Calculated properties

According to evGW0@r²SCAN, a free-standing 2D crystal of Na2HfI6 (R-3) (1L) has a computed smallest direct gap of 5.660 eV.

At the HSE12s level, LaSeO3F (P2_1/m) shows a computed smallest direct gap of 6.083 eV.